Simulation summary

According to optB88-vdW//rev-vdW-DF2, BHCl2* → BCl2* + H* on Cu(111) (remark: not checked against measurements) has an energy change of the surface reaction, each species adsorbed on its own of 0.28 eV. At the ωB97M-V//ωB97X-D3(BJ) level, the gas-phase dissociation AlMe(OSiH3)⁺ → Al(OSiH3) + CH3⁺ (remark: not checked against measurements) shows a ΔE_diss(0 K) of 4.57 eV.